DFT results

r²SCAN predicts that orthorhombic SrLu2ThO6 (Pmc21) has an energy of formation of -3.7 eV/atom. r2SCAN+rVV10 gives tetragonal AgSbP2 (I-42d) a computed band gap of 0.0 eV. r²SCAN gives HfReSi (P-62m) a volume of 16 Å³/atom. r²SCAN gives B2 YCd a density of 6.40 g/cm³, a cohesive energy of 2.99 eV/atom and a states at Fermi level of 0.82 per eV per atom. HSE predicts that orthorhombic KCu2VSe4 (Pma2) has a computed least direct gap of 1.77 eV. r²SCAN gives vacancy-ordered double perovskite rubidium hafnium chloride a shear modulus of 8 GPa and a Young's modulus of 19 GPa. r²SCAN predicts that trigonal VCoSbAs (P3m1) has a density of 7.51 g/cm³, a cohesive energy of 3.95 eV/atom and a states at Fermi level of 0.333 per eV per atom. r2SCAN+rVV10 gives PbYCl5 (P63/mmc) an energy of formation of -2.0 eV/atom. r²SCAN predicts that orthorhombic RhF7 (Fmm2) has a volume of 15 Å³/atom. the Bethe-Salpeter equation (on r2SCAN's bands, from HSE06's gap) predicts that CaAgBr3 (P-3m1) (gap: HSE06) has a photon energy of the first bright exciton (counted from HSE06's gap) of 2.27 eV. r²SCAN gives orthorhombic CaRuRh (Cmcm) a net moment of 0.1 μB/atom. HSE gives trigonal Ir3TeBr7 (P3m1) a computed least direct gap of 2.30 eV. GGA-PBE gives tetragonal silver orthosilicate (Ag4SiO4) (P42/n) a net moment of 0.0 μB/atom. r2SCAN+rVV10 gives tetragonal ordered BeSe0.5S0.5 (I-42d) a density of 3.43 g/cm³, an energy above competing phases of 10 meV/atom and a cohesive energy of 4.47 eV/atom. GGA-PBEsol predicts that LiAlC (Pnma) (compare: mixture) has a volume in PBEsol of 9.97 Å³ per atom and a formation energy in PBEsol of -0.145 eV per atom. r2SCAN+rVV10 predicts that orthorhombic dicalcium plumbide (Ca2Pb) (Pnma) has an energy of formation of -0.7 eV/atom. Experiment gives it a formation enthalpy of -209.2 kJ/mol (orthorhombic, 298 K).